{"formula": "Ge1 Si1", "sg": "I-4m2", "xc": "DFT-PBE", "softest optical mode frequency at q = 0 (negative if unstable) [cm^-1]": 90.84}
{"formula": "rutile RuO2", "case": "+1% [001] uniaxial strain", "xc": "optB88-vdW", "softest optical mode frequency at q = 0 (negative if unstable) [cm^-1]": 167.1}
{"formula": "La1 Zn2", "sg": "P6/mmm", "xc": "DFT-PBEsol", "softest optical mode frequency at q = 0 (negative if unstable) [cm^-1]": 119.4}
{"formula": "Ge1 O4 Si1", "sg": "Cmmm", "case": "+1.5% strain along [100], no Poisson relaxation", "xc": "DFT-PBE", "softest optical mode frequency at q = 0 (negative if unstable) [cm^-1]": 191.1, "one-third of the trace of the high-frequency dielectric tensor": 3.978}